DFT results

PBEsol predicts that MoN (P6₃mc, no. 186) (under an applied pressure of 8 GPa) has a volume of 11.2 Å³ per atom. PBE predicts that Cd5SSe2Te2 (R3m) (+1% uniaxial strain along [0001]) has a mean transverse strain of -0.289 %. GW (G0W0@PBE) gives Al3P2As (Imm2) (-1.5% uniaxial strain along [001]) a calculated band gap of 2.10 eV. PBE0 gives ordered Sr₀.₅Ca₀.₅TiO₃ (Cmcm, no. 63) (+2% biaxial strain parallel to (001), zero out-of-plane strain) a calculated smallest direct gap of 4.109 eV.